1. tetragonal LaPd2Pb (P4/mmm): PBEsol volume per atom 21.5 Å³ per atom